Simulation summary

At the DFT-PBEsol level, the point defect P_Te in InZrTe in P4/nmm (substitution level 1/8) shows a density of states within about 0.4 eV of the Fermi level of 0.531 states/eV per atom.

At the DFT-r2SCAN level, YbCu2Si2 in I4/mmm shows an energy of formation of -0.54 eV/atom.

At the mBEEF level, MnCaF6 in R-3 shows a largest spin moment on one atom of 2.762 μB.

At the r2SCAN-L level, the point defect V_Au^{0} in AgAu2Pd9 in P4/mmm (24-atom supercell) shows a density of states within about 0.4 eV of the Fermi level of 1.166 states/eV per atom.

At the DFT-PBEsol level, the (11-20) surface of ScZrCu4Ga2 in P-6m2 (6.2 Å film) shows a surface energy of 1.80 J/m2.

According to DFT-HSE06, a SnPb4Se2Te3(100) slab in Imm2 (8.9 Å thick film) has a calculated smallest direct gap of 1.326 eV.

At the r2SCAN+rVV10+SOC level, the point defect Zn_In in InPtRh2 in I4/mmm (substitution level 1/8) shows a density of states within about 0.4 eV of the Fermi level of 0.994 states/eV per atom.

According to r2SCAN+D4, the point defect V_O^{0} (site 1 of 4) in Zn2Cd3MgO6 in R3 (24-atom cell, μi = μi(pure element)) has a defect formation energy of 2.55 eV.

According to rev-vdW-DF2, InYSeS2 in Cm has an energy of mixing from YInSe3 and YInS3 in the P3m1 structure of 31.89 meV/atom.

At the DFT (LDA) level, the (100) surface of SrAgTeF in P4/nmm (6.4 Å film) shows a calculated smallest direct gap of 0.624 eV.

According to DFT-HSE06, the point defect V_In^{0} in MoSnIn2O8 in Cmmm (24-atom supercell) has a calculated gap between filled and empty levels of 1.544 eV, a net spin moment of the cell of 3 μB and a largest spin moment on one atom of 0.649 μB.

At the DFT-PBEsol level, the point defect V_Ni^{0} in InAuNi4 in F-43m (24-atom supercell) (remark: doubtful) shows a spin polarisation near the Fermi level of -11.43 % and a net spin moment of the cell of 2.264 μB.